formula; system; theory; remark; electronic work function [eV]; Φ(modified) − Φ(unmodified) [eV]
aluminum (100) surface, bare before adsorption, with 18.9 × 10¹⁴ S atoms/cm² adsorbed; 1.27 nm² slab cell; rev-vdW-DF2//r2SCAN+rVV10; "a rebuilt layer, which a real surface needn't reach; r2SCAN+rVV10 missed its lab check on level shifts"; 4.82; 0.38
initially bare Co(0001), after adsorbing 14.3 H per nm²; 0.63 nm² cell; RPBE//r2SCAN+rVV10; r2SCAN+rVV10 missed its lab check on level shifts; 4.82; -0.01